Mg1 Sr5 Zn2 in Fmmm was studied in GGA-PBEsol, where its a-axis lattice constant equals 12.16 Å, its length of lattice vector b equals 12.19 Å and its unit-cell parameter c equals 15.80 Å.
Within r2SCAN meta-GGA, W_Zr in face-centered cubic zirconium (1-in-27 replacement) is found to have an a-axis lattice constant of 4.506 Å, a mean dopant–neighbour distance over the 12 closest atoms of 3.135 Å and a relative change in mean atomic volume of -1.507 %.
Within r2SCAN meta-GGA, Ga1 Mg14 Sn1 in Amm2 is found to have an a-axis lattice constant of 10.09 Å, a length of lattice vector b of 6.555 Å and a unit-cell parameter c of 10.71 Å.
Ge2 Hf1 Ta3 in Fmm2 was studied in r2SCAN meta-GGA, where its a-axis lattice constant equals 5.232 Å, its length of lattice vector b equals 8.939 Å, its unit-cell parameter c equals 8.850 Å, its volumetric mass density equals 13.90 g/cm^3, its average nearest-neighbour interatomic distance equals 2.673 Å and its average distance d_avg from Ge to the 10 nearest atoms equals 2.687 Å.